Calculations on an In-for-Bi substitution in BiZnTi6 [Pm-3] (substituted fraction x = 1/4) with r²SCAN+rVV10 yield a density of states within about 0.4 eV of the Fermi level of 1.279 states/eV per atom. With DFT (r2SCAN), we obtain for As substituting for Sb in A15 V3Sb [Pm-3n] (1 in 8) a density of states within about 0.4 eV of the Fermi level of 0.696 states/eV per atom. With DFT (PBEsol), we obtain for neutral interstitial Se in CoZr6Se2 [P31m] (calculated in a cell of 27 atoms) a density of states within about 0.4 eV of the Fermi level of 0.729 states/eV per atom. With AM05, we obtain for Sr2Mg2SiGe [P4mm] a density of states within about 0.4 eV of the Fermi level of 0.170 states/eV per atom. Calculations on a neutral Ca vacancy in BaCaTa2O6 [P4/mmm] (40-atom cell) with r²SCAN+D3(BJ)+SOC yield a density of states within about 0.4 eV of the Fermi level of 0.218 states/eV per atom. Calculations on Au9Mg2 [P-1] with r²SCAN+SOC yield a density of states within about 0.4 eV of the Fermi level of 0.271 states/eV per atom. Calculations on a neutral W vacancy (site 2 of 2) in W2TiMoTe8 [P3m1] (36-atom cell) with rev-vdW-DF2 yield a density of states within about 0.4 eV of the Fermi level of 0.516 states/eV per atom. With r²SCAN+rVV10, we obtain for a Ru-for-Fe substitution (next to 8 Fe) in triiron aluminide [Fm-3m] (substituted fraction x = 1/24) a density of states within about 0.4 eV of the Fermi level of 0.764 states/eV per atom, a spin polarisation near the Fermi level of -55.14 %, a net spin moment of the cell of 58.98 μB and a largest spin moment on one atom of 2.707 μB. Calculations on a Re-for-Ga substitution in chromium gallium carbide MAX phase (substituted fraction x = 1/8) with DFT (r2SCAN) (remark: doubtful) yield a density of states within about 0.4 eV of the Fermi level of 0.591 states/eV per atom, a spin polarisation near the Fermi level of 18.02 %, a net spin moment of the cell of 11.47 μB and a largest spin moment on one atom of 2.144 μB. Calculations on GaSc2YN [P4/mmm] with DFT (r2SCAN) yield a density of states within about 0.4 eV of the Fermi level of 0.441 states/eV per atom. Calculations on a Ge-for-Pt substitution in Cu3Au-type SnPt3 (substituted fraction x = 1/24) with HSE03 yield a density of states within about 0.4 eV of the Fermi level of 0.324 states/eV per atom. With mBEEF, we obtain for La26As13Te11Br2 [P1] (far pair) a density of states within about 0.4 eV of the Fermi level of 0.515 states/eV per atom. With HSE12s, we obtain for CuNiSr2As2 [P-6m2] (remark: doubtful) a density of states within about 0.4 eV of the Fermi level of 0.213 states/eV per atom. Calculations on Zr6Bi2As [P31m] with DFT (PBEsol) yield a density of states within about 0.4 eV of the Fermi level of 0.845 states/eV per atom. Calculations on Nb5S2 [I4/mmm] with DFT (r2SCAN) yield a density of states within about 0.4 eV of the Fermi level of 0.654 states/eV per atom. With hybrid DFT (HSE06), we obtain for a Hf-for-Ti substitution in epsilon-dititanium nitride (25% Hf doping) a density of states within about 0.4 eV of the Fermi level of 0.349 states/eV per atom. Calculations on a neutral Li vacancy defect (next to 4 Ga and 4 Li) in GaRhLi2 [F-43m] (calculated in a cell of 32 atoms) with vdW-DF yield a density of states within about 0.4 eV of the Fermi level of 0.330 states/eV per atom. Calculations on a neutral Al-on-Ni antisite in Heusler HfNi2Al [Fm-3m] (32-atom cell) with DFT (PBEsol) yield a density of states within about 0.4 eV of the Fermi level of 0.625 states/eV per atom. Calculations on a neutral Sn vacancy defect in SnCuTi2 [P4/mmm] (calculated in a cell of 32 atoms) with DFT (r2SCAN) yield a density of states within about 0.4 eV of the Fermi level of 1.027 states/eV per atom. With DFT (PBEsol), we obtain for a C-for-Se substitution in silver indium selenide [R-3m] (3.85% C doping) a density of states within about 0.4 eV of the Fermi level of 0.372 states/eV per atom. With DFT (r2SCAN), we obtain for an Ir-for-Ru substitution (14-fold site) in Ru3Nb2Ca [P4/mmm] (substituted fraction x = 1/12) a density of states within about 0.4 eV of the Fermi level of 0.742 states/eV per atom. With DFT (PBEsol), we obtain for Fe substituting for Ru in Ti2TaRu4Al [P4/mmm] (1 in 16) a density of states within about 0.4 eV of the Fermi level of 0.226 states/eV per atom. Calculations on GaAg6Au5 [C2/m] with DFT (r2SCAN) yield a density of states within about 0.4 eV of the Fermi level of 0.278 states/eV per atom. Calculations on an Al-for-Ge substitution in Sc8Ge3BiTe4 [R-3m] (substituted fraction x = 1/6) with r²SCAN+SOC yield a density of states within about 0.4 eV of the Fermi level of 0.288 states/eV per atom. Calculations on Ni3CuCo4P4 [I-42m] with DFT (r2SCAN) yield a density of states within about 0.4 eV of the Fermi level of 0.395 states/eV per atom and an energy of mixing from CoNiP and CoCuP in the P4/nmm structure of 1.536 meV/atom. Calculations on a neutral Pt vacancy defect (site 3 of 5) in AgPt12Mg3 [P4/mmm] (calculated in a cell of 32 atoms) with r²SCAN+SOC yield a density of states within about 0.4 eV of the Fermi level of 0.745 states/eV per atom. Calculations on Cd substituting for Ga in NiGaF6 [R-3] (1 in 4) with optB88-vdW yield a density of states within about 0.4 eV of the Fermi level of 0.223 states/eV per atom, a spin polarisation near the Fermi level of 82.81 %, a net spin moment of the cell of 3 μB and a largest spin moment on one atom of 0.759 μB. Calculations on Sr9LaPd4In2 [P1] (middle pair) with vdW-DF-cx yield a density of states within about 0.4 eV of the Fermi level of 0.635 states/eV per atom. With DFT (LDA), we obtain for Al9Cu4Pt2 [R3] a density of states within about 0.4 eV of the Fermi level of 0.237 states/eV per atom. Calculations on MnCuO2F2 [Cmmm] with HSEsol yield a density of states within about 0.4 eV of the Fermi level of 0.133 states/eV per atom, a spin polarisation near the Fermi level of 100 % and a largest spin moment on one atom of 3.257 μB. Calculations on La8GeTe4S3 [R-3m] with rev-vdW-DF2 yield a density of states within about 0.4 eV of the Fermi level of 0.419 states/eV per atom. With HSEsol, we obtain for a neutral Sc vacancy defect (next to 2 Ge, 3 S and 1 Sc) in Sc4GeS2 [P21/m] (calculated in a cell of 28 atoms) a density of states within about 0.4 eV of the Fermi level of 0.452 states/eV per atom.